* B2 RuAl (space group Pm-3m), -3% uniaxial strain along [001]: DFT-PBEsol (remark: without LO-TO splitting) highest zone-center phonon frequency 332 cm⁻¹
* C, ultrathin sheet: TPSS (remark: without LO-TO splitting) highest zone-center phonon frequency 1565 cm⁻¹
* Al$_2$PAs (space group P3m1): DFT-PBEsol (remark: without LO-TO splitting) highest zone-center phonon frequency 456 cm⁻¹
* TiFe$_3$Ge$_8$ (space group C222): SevenNet-0 (machine-learned potential) (remark: without LO-TO splitting) highest zone-center phonon frequency 223 cm⁻¹